First-principles data

r2SCAN+rVV10 gives a surface Hf atom (bonded to 6 O, and to O of the adsorbate; 1.1 Å below the adsorbate-free surface's top heavy atom; one of 2 alike) beside intact adsorbed CO2 on hydroxylated monoclinic HfO2(001) surface (7.6 bridging OH/nm²) (adsorbed at an areal density of 0.95/nm²) (remark: a bond of the surface opens) a shortest bond length Hf-O of 2.04 Å, a longest bond length Hf-O of 2.24 Å and a bond length Hf-O (to the adsorbate) of 2.18 Å.